DFT results

| Formula | Space group | Case | Method | Volume [Å³/atom] |
|---|---|---|---|---|
| SnSi<sub>5</sub> (tin silicide) | I-4m2 | uniaxial [001] strain of +3% | r²SCAN | 22.6 |
| Ge<sub>3</sub>STe<sub>2</sub> | Cm | - | PET-OMat-S (machine-learned potential) | 26.2 |
| PtSi<sub>4</sub>C<sub>4</sub>Sn | P3m1 | - | r²SCAN | 12.7 |
| Mg-Y-Co compound MgYCo<sub>4</sub> | F-43m | - | PET-OMat-S (machine-learned potential) | 14.4 |